{"formula": "low-density amorphous InGaZnO4 (4.75 g/cm³)", "case": "O atom (bonded to 2 Ga and 1 Zn; 2.95 Å from the defect) at an O vacancy holding one H (charge +1; as H on metal; the missing O was bonded to 2 Ga and 1 Zn; nearest metals Zn at 2.0 Å, Ga at 2.5 Å, Ga at 3.3 Å, In at 3.6 Å and In at 3.7 Å)", "xc": "LAK on r2SCAN geometries", "remark": "such values missed their lab check; a learned potential made the glass; includes a lasting rearrangement of the glass", "¹⁷O C_Q [MHz]": 4.28}